| Compound | Space group | System | Method | Remark | S (900 K, doping 1e+18 cm⁻³) [μV K⁻¹] | S (900 K, doping 1e+19 cm⁻³) [μV K⁻¹] | S (900 K, doping 1e+20 cm⁻³) [μV K⁻¹] | S (900 K, doping 1e+21 cm⁻³) [μV K⁻¹] |
|---|---|---|---|---|---|---|---|---|
| SrCa3Si2 | Pmc21 | holes | HSE06 + SOC | - | 202 | 446 | 265 | 113 |
| Nb2Ba6O11 | P1, triclinic | holes in the valence band | HSE06 + SOC | The holes are so heavy that they may hop rather than move in bands, which the calculation assumes | 789 | 591 | 392 | 190 |
| Au2SrF8 | I422, tetragonal | conduction electrons | r2SCAN + SOC | - | -819 | -620 | -422 | -223 |
| 6H-cadmium iodide | P-3m1, trigonal | holes in the valence band | r2SCAN + SOC | - | 775 | 577 | 381 | 198 |
| Bi2ErO4I | P4/mmm, tetragonal | holes in the valence band | r2SCAN + SOC | - | 725 | 528 | 330 | 145 |
| Ga4Ba3O9 | P-1, triclinic | holes in the valence band | HSE06 + SOC | The holes are so heavy that they may hop rather than move in bands, which the calculation assumes | 836 | 637 | 439 | 242 |
| SrS3 (strontium trisulfide) | P-421m, tetragonal | holes in the valence band | HSE06 + SOC | - | 833 | 634 | 436 | 238 |
| ZnSeO3 (zinc selenite) | Pnma, orthorhombic | conduction electrons | HSE06 + SOC | - | -743 | -544 | -348 | -163 |